| formula | symmetry | measured | method | result |
|---|---|---|---|---|
| cadmium arsenide CdAs$_4$ | P2$_1$/c | - | r2SCAN | volume 24.6 Å³ per atom |
| radium scandium niobium oxide Ra$_2$ScNbO$_6$ | Fm-3m | - | r2SCAN | density 7.87 g/cm³; energy above competing phases -76 meV/atom; cohesive energy 6.37 eV/atom |
| antiperovskite Ti3InC | Pm-3m | - | PBEsol | formation energy -0.62 eV per atom |
| gadolinium hydride oxide | F-43m | - | PBE | volume 13.0 Å³ per atom |
| GdPtAs | P-6m2 | - | r2SCAN | bulk modulus 118 GPa |
| rhombohedral MoBO3 | R-3c | - | a test of r²SCAN+U's magnetic order (no splitting calculated) | mean altermagnetic splitting in HSE06 0.000 eV |
| CuZnPS4 | I-4 | - | HSE06 | theoretical band gap 3.14 eV |
| rubidium lutetium fluoride Rb$_3$LuF$_6$ | Fm-3m | - | HSE06 | theoretical band gap 7.57 eV |
| lithium cobalt manganese fluoride LiCoMnF$_6$ | R3 | - | r²SCAN+U | volume 11.3 Å³ per atom |
| lithium hydrogen sulfide | Pmc2$_1$ | LiHS (phase not stated): formation enthalpy = -254.4 kJ/mol | PBE | formation energy -0.78 eV per atom |
| intermetallic Sr$_2$Pt$_2$In | Cmmm | - | r2SCAN | formation energy -0.83 eV per atom |
| manganese chromium selenide Mn$_2$CrSe$_3$ | P6$_3$/mcm | - | r2SCAN | volume 19.5 Å³ per atom |
| FeGeP$_2$ | Pna2$_1$ | - | r2SCAN | largest atomic moment 2.85 μB; magnetisation 0.00 T; lead of parallel spins over the best other order -280.5 meV per magnetic atom |
| thallium chromium fluoride TlCr$_2$F$_7$ | Imma | - | r²SCAN+U | formation energy -2.80 eV per atom |
| lanthanum cadmium phosphide LaCd$_3$P$_3$ | P6$_3$/mmc | - | r2SCAN | formation energy -0.68 eV per atom |
| potassium sodium oxide K$_5$Na$_7$O$_6$ | C2 | - | r2SCAN | density 2.45 g/cm³; energy above competing phases 61 meV/atom |